Computed values

| Crystal | Symmetry | Theory | Result |
|---|---|---|---|
| Pt5 Si1 Tl1 | P4/mmm | r2SCAN | a-axis plasma energy 4.9 eV; plasma energy along the c axis 4.0 eV |
| SrPtIn2 | Cmcm | r2SCAN | a-axis plasma energy 4.3 eV; plasma frequency along the b axis 3.4 eV; plasma energy along the c axis 5.0 eV |
| Ba1 Pt1 Sn3 | I4mm | r2SCAN | plasma frequency 4.3 eV; rms Fermi velocity √⟨v_F²⟩ 0.77 ×10⁶ m/s; logarithmic moment ω_ln of the Eliashberg function 10 meV; ħω̄_2 12 meV; electron-phonon coupling constant λ times mean square phonon energy 52 meV²; energy below which phonons contribute 50% of the EPC constant λ 11 meV |
| PtZn3 | I4/mmm | PBEsol+SOC | plasma frequency 6.3 eV; rms Fermi velocity √⟨v_F²⟩ 0.96 ×10⁶ m/s; density of states at the Fermi level for both spins 0.23 per eV per atom; λ_e-ph 0.35; λ_tr 0.38; phonon energy at 50% of the integrated transport EPC strength λ_tr 9.6 meV |